According to DFT-PBEsol, calcium indate (space group Fd-3m) (remark: without LO-TO splitting) has a highest Γ-point phonon frequency of 581 1/cm. According to DFT-PBEsol, CdAl7Ir2Ca2 (space group P2/m) (remark: without LO-TO splitting) has a highest Γ-point phonon frequency of 470 1/cm. At the hybrid DFT (HSE06) level, CoLa2Ba (space group R-3m) (remark: without LO-TO splitting) shows a highest Γ-point phonon frequency of 146 1/cm. At the Stillinger-Weber (force field) level, Hg4SeSTe2 (space group I-4) (remark: without LO-TO splitting) shows a highest Γ-point phonon frequency of 326 1/cm. According to DFT-PBEsol, RhNi2Cu2Al5 (space group P4mm) (remark: without LO-TO splitting) has a highest Γ-point phonon frequency of 386 1/cm. At the r2SCAN+D3(BJ) level, C2H6Hg2O6S2 (space group C2/c) (P = 6 GPa) (remark: without LO-TO splitting) shows a highest Γ-point phonon frequency of 3212 1/cm. According to DFT (r2SCAN), InPd2Hf (space group P4/mmm) (-0.75% axial strain in the [100] direction) (remark: without LO-TO splitting) has a highest Γ-point phonon frequency of 163 1/cm. At the DFT-PBEsol level, Ca2MgS3 (space group P-3m1) (remark: without LO-TO splitting) shows a highest Γ-point phonon frequency of 342 1/cm. At the DFT-PBEsol level, AlNi2Cd (space group P4/mmm) (remark: without LO-TO splitting) shows a highest Γ-point phonon frequency of 324 1/cm. According to DFT-PBEsol, PtRh4Si2 (space group R-3m) (remark: without LO-TO splitting) has a highest Γ-point phonon frequency of 332 1/cm. According to PET-OMAD-S (machine-learned potential), Sn3Pd4Hf (space group R-3m) (remark: without LO-TO splitting) has a highest Γ-point phonon frequency of 170 1/cm. At the SCAN level, MnRaTeO6 (space group P312) (remark: without LO-TO splitting) shows a highest Γ-point phonon frequency of 690 1/cm. According to PET-OMAD-S (machine-learned potential), Ta5Ge2C3 (space group R-3m) (remark: without LO-TO splitting) has a highest Γ-point phonon frequency of 648 1/cm. According to MACE-MPA-0 (machine-learned potential), SiTe3 (space group P4/mmm) (remark: without LO-TO splitting) has a highest Γ-point phonon frequency of 116 1/cm. According to r2SCAN+D3(BJ), C6H3I3 (space group P212121) (remark: without LO-TO splitting) has a highest Γ-point phonon frequency of 3194 1/cm. At the PET-OMat-S (machine-learned potential) level, AlCr5Si4 (space group P4/mmm) (remark: without LO-TO splitting) shows a highest Γ-point phonon frequency of 321 1/cm. At the DFT-PBEsol level, Cd2SbCl (space group R3m) (remark: without LO-TO splitting) shows a highest Γ-point phonon frequency of 180 1/cm. According to DFT-PBEsol, SnZrPb2O6 (space group Pm) (remark: without LO-TO splitting) has a highest Γ-point phonon frequency of 713 1/cm. At the MACE-MPA-0 (machine-learned potential) level, Zn2BeMgS4 (space group I-42m) (remark: without LO-TO splitting) shows a highest Γ-point phonon frequency of 469 1/cm. At the PET-OMAD-S (machine-learned potential) level, Sc5SiS4 (space group I4/m) (remark: without LO-TO splitting) shows a highest Γ-point phonon frequency of 392 1/cm.